[PBEsol at r2SCAN's lattice] ZrHfO4 in Pc, Si on the Hf site next to an O interstitial, polar orthorhombic phase, Hf and Zr in alternate (001) planes, charge +2, at a 4-fold site of O, C1 symmetry, local vibrational mode: the 2nd highest of 5 (remark: its lab check passed, but had no case like this): wave number within the harmonic approximation = 894 cm-1
[r2SCAN+rVV10] Q³ α-cristobalite SiO2(101) surface (4.9 SiOH nm⁻²), gain peak (mostly the O-H stretch of hydrogen-bonded OH bonded to Si) in the infrared difference spectrum (after less before, reacting groups only, field normal to the surface, 20 cm-1 line width) of the step O-MoOCl3* + NH3 → O-MoOCl2(NH2)* + HCl (earlier: MoOCl4 binds at O-H and loses Cl as HCl), A_cell = 1.6 nm² (remark: such values missed their lab check in r2SCAN+rVV10; the product may have lower forms): wave number (harmonic) = 3461 cm-1
[rev-vdW-DF2] clean Ru(0001), band of the antisymmetric Ti-Cl stretch of Cl bonded to Ru and Ti (one mode per cell) at the reacting site before the step TiCl3* → TiCl2* + Cl* (earlier: TiCl4 dissociates at its bond to Cl), A_cell = 1.0 nm² (remark: such values missed their lab check in r2SCAN+rVV10): wave number (harmonic) = 340 cm-1
[DFT (PBEsol)] Ge(100)-(2×1) with coadsorbed SH and H (one pair per dimer, all SH along one edge of the dimer row), band of the rock of CH3 bonded to Si (mixed with the antisymmetric Si-C stretch of CH3 bonded to Si; the 3rd highest in wavenumber of 3 such; 3 modes per cell) at the reacting site after the step S-H* + SiMe3(NMe2) → S-SiMe3* + HNMe2, A_cell = 1.3 nm² (remark: the product may have lower forms): intensity-weighted centroid of the harmonic frequencies = 660 cm-1
[PBEsol at r2SCAN's lattice] hexagonal GaN, Al on the Ga site next to a N interstitial, charge +3, C3v symmetry, local vibrational mode: the highest of 6, mainly a stretch of N-N: vibrational wavenumber in the harmonic approximation using a cell with 72 sites and a single k point = 2072 cm-1
[DFT (r2SCAN)] HfO2 in Pca21, Si on Hf's site next to interstitial O, charge -2, at a 3-fold site of O, C1 symmetry, local vibrational mode: the highest of 3 found about its light atoms, mainly a stretch of Si-O (remark: its lab check passed, but had no case like this): wave number within the harmonic approximation = 858 cm-1, harmonic vibrational frequency with silicon-30 substituted for the defect's silicon-28 atom = 852 cm-1, harmonic vibrational frequency with ¹⁸O substituted for ¹⁶O at the defect O atom = 839 cm-1
[DFT (PBEsol)] β-Si3N4(0001) surface terminated with 6.0 NH2 and 6.0 NH per nm², band of the antisymmetric Si-N stretch of NH bonded to two Si (one mode per cell) at the reacting site after the step N-H* + Hf(NMe2)4 → N-Hf(NMe2)3* + HNMe2, A_cell = 1.5 nm² (remark: such values missed their lab check in r2SCAN+rVV10; the product may have lower forms): wave number (harmonic) = 902 cm-1
[r2SCAN+rVV10] otherwise H-covered Si(001)-2×1, band of the Si-Cl stretch of Cl bonded to Si (mixed with the motion of the slab's own bonds; rock of SiH3 bonded to Si; one mode per cell) at the reacting site after the step SiH3Cl(g) → SiH3* + Cl* (at the two atoms of one dimer (bare Si and bare Si)), 2.4 nm² cell (remark: the product may have lower forms): wave number (harmonic) = 502 cm-1
[r2SCAN+rVV10] amorphous InGaZnO4 with 6.9 OH/nm², band of the bend of OH bonded to Ga and Hf (the higher in wavenumber of 2 such; one mode per cell) at the reacting site after the step O-HfCl3* + H2O → O-HfCl2(OH)* + HCl (earlier: HfCl4 binds at O-H and loses Cl as HCl), A_cell = 1.2 nm² (remark: such values missed their lab check in r2SCAN+rVV10; one small patch, and a learned potential made the glass; other bonds also changed, which the equation doesn't show; the product may have lower forms): wave number (harmonic) = 972 cm-1
[rev-vdW-DF2] bare Rh(111), band of the in-plane vibration of H bonded to three Rh (the lower in wavenumber of 2 such; one mode per cell) at the reacting site after the step SiH2Cl* → SiH2* + Cl* (earlier: SiH2Cl2 dissociates at its bond to Cl), 1.0 nm² cell (remark: such values missed their lab check in r2SCAN+rVV10; the product may have lower forms): wave number (harmonic) = 536 cm-1
[HSE06 at r2SCAN's lattice] alpha-Al2O3 in R-3c, Ga on the Al site next to N on the O site, charge +3, C1 symmetry, local vibrational mode: the only one (remark: its lab check passed, but had no case like this; may lie within the host's longitudinal optical band): wave number within the harmonic approximation = 965 cm-1
[DFT (PBEsol)] clean Mo(110), band of the N-H stretch of NH bonded to three Mo (one mode per cell) at the reacting site after the step NH2* → NH* + H* (earlier: NH2 is adsorbed alone), A_cell = 1.1 nm² (remark: such values missed their lab check in r2SCAN+rVV10; the product may have lower forms): wave number (harmonic) = 3377 cm-1
[r2SCAN+rVV10] clean Ir(111), band of the rock of CH3 bonded to Ga (mixed with the rock of CH3 bonded to Ir; the highest in wavenumber of 3 such; one mode per cell) at the reacting site after the step GaMe3 → GaMe2* + Me*, A_cell = 1.0 nm² (remark: such values missed their lab check in r2SCAN+rVV10; the product may have lower forms): wave number (harmonic) = 761 cm-1, harmonic band position after H → D exchange = 582 cm-1
[DFT (r2SCAN)] zinc blende CdTe in F-43m, Cl on the Te site next to an interstitial H atom, charge 0, Cs symmetry, local vibrational mode: the 3rd highest of 4, a bend or wag of H across its bonds to Cd and Cd: wave number within the harmonic approximation = 448 cm-1, vibrational wavenumber in the harmonic approximation using a cell with 64 sites and a single k point = 441 cm-1, harmonic wavenumber with deuterium substituted for the hydrogen atom of the defect = 319 cm-1